Computed values

CdHg2Zn2Te5 (space group P1) | PBEsol | calculated gap between the highest occupied and lowest unoccupied levels 0.058 eV